First-principles data

Compound & Space group & System & Theory & Remark & Result \\
\hline
Ti₂ZrO & Cmmm, orthorhombic & - & r2SCAN & - & formation energy -1.6 eV/atom \\
SnHgAg₂Te₄ & I4̄, tetragonal & temperature: 300 & Boltzmann equation in r2SCAN+rVV10 & - & mean width of the phonons, as a share of their frequency, at 300 K by the Boltzmann equation in r2SCAN 5.89 %; share of the lattice thermal conductivity that is tunnelling between modes at 300 K by the Boltzmann equation in r2SCAN 15.03 % \\
MgAg₂SiSe₄ & Pc, monoclinic & temperature: 600, bands: hse06, carriers: electrons, doping: 19 & phonons at Γ and the response to a field (r2SCAN) & - & static permittivity, as AMSET was given it 8.5; polar phonon's effective energy 25 meV \\
LiMn3O6 & C2/m & - & r2SCAN & - & bulk modulus 74 GPa \\
Be₂Ni & Fddd, orthorhombic & - & G₀W₀@r2SCAN & - & lifetime of electrons at 2 eV by G0W0 8.0 fs; inelastic mean free path of electrons at 2 eV by G0W0 7.7 nm; inelastic mean free path of electrons at 5 eV by G0W0 2.3 nm; lifetime of holes at 2 eV by G0W0 8.9 fs; inelastic mean free path of holes at 2 eV by G0W0 1.4 nm \\
Mo₂LiO₄ & Imma, orthorhombic & - & derived from Berry phases for the Born charges (r2SCAN+U) & - & largest principal Born charge of Mo 8.22 e \\
(101̄0)-oriented MoCl₃ surface & P6₃/mcm, hexagonal & - & r2SCAN+U+rVV10 & - & ionization potential 7.6 eV \\
(101̄1)-oriented Ti₃GaN₂ surface & P6₃/mmc, hexagonal & - & r2SCAN & - & surface energy 1.9 J/m2 \\
InScTe₃ & Cmc2₁, orthorhombic & - & r2SCAN+rVV10 & - & holes' least distance to the next band, among the states near their edge 0.01 eV; hole mass in the lightest direction 0.41 mₑ; hole mass in the heaviest direction 0.77 mₑ; distance from the holes' edge to the other spin's 0.00 eV; holes' distance to the next band at their edge 0.05 eV \\
α-LiGaO2 & R-3m & (10-14) surface & r2SCAN & - & surface energy 0.9 J/m2 \\
Mn₃Na₂O₇ & P1̄, triclinic & - & r2SCAN+U & without scattering by spins & mean lattice thermal conductivity with one isotope of each element at 300 K by the Boltzmann equation in r2SCAN+U 7.91 W/(m K) \\
InFe₇N₂ & Fm3̄m, cubic & - & r2SCAN & - & shear modulus 76 GPa; Young's modulus 201 GPa \\